Calculated properties

the gas-phase dissociative ionization e⁻ + c-C5HF7 → C5F7 (SMILES FC1=[C]C(F)(F)C(F)(F)C1(F)F) + H⁺ + 2 e⁻ (parent molecule: 1,3,3,4,4,5,5-heptafluorocyclopentene) was studied in ωB97M-V//ωB97X-D3(BJ), where its 0 K thermochemical threshold energy equals 18.59 eV.

the gas-phase dissociative electron attachment e⁻ + Ga(EtCp) → Ga⁻ + EtCp was studied in ωB97M-V//ωB97X-D3(BJ) (remark: not checked against measurements; an atom's spin-orbit lowering may be too small), where its 0 K thermochemical threshold energy equals 3.34 eV.

the gas-phase dissociative electron attachment e⁻ + C2F5CH=CH2 → CH2CHCF2 + CF3⁻ (parent molecule: 3,3,4,4,4-pentafluoro-1-butene) was studied in r2SCAN-D4//ωB97X-D3(BJ) (remark: not checked against measurements), where its 0 K thermochemical threshold energy equals 1.59 eV.

the gas-phase dissociative electron attachment e⁻ + ScCl3(SMe2) → ScCl2(SMe2)⁻ + Cl was studied in B2GP-PLYP-D3(BJ)//ωB97X-D3(BJ) (remark: not checked against measurements; a ground state's spin is unsure), where its 0 K thermochemical threshold energy equals 5.01 eV.

Within B2GP-PLYP-D3(BJ)//ωB97X-D3(BJ), BCl2(AsH3)⁺ formation from gas-phase BCl3(AsH3) (e⁻ + BCl3(AsH3) → BCl2(AsH3)⁺ + Cl + 2e⁻) (remark: not checked against measurements) is found to have a 0 K thermochemical threshold energy of 10.49 eV.

Within B2GP-PLYP-D3(BJ)//ωB97X-D3(BJ), the gas-phase dissociative ionization e⁻ + SiHClI → SiHCl⁺ + I + 2 e⁻ (remark: not checked against measurements) is found to have a 0 K thermochemical threshold energy of 10.98 eV.

Within PBE0-D3(BJ)//ωB97X-D3(BJ), the EI fragmentation CHF2CF2CHF2 + e⁻ → [CHF2]⁺ + CHF2CF2 + 2e⁻ (gas phase) (parent molecule: 1,1,2,2,3,3-hexafluoropropane) is found to have a 0 K thermochemical threshold energy of 12.49 eV.

the gas-phase dissociative ionization e⁻ + SeH(vinyl) → Se(vinyl)⁺ (rearranged) + H + 2 e⁻ was studied in ωB97M-V//ωB97X-D3(BJ) (remark: not checked against measurements; a ground state's spin is unsure), where its 0 K thermochemical threshold energy equals 11.61 eV.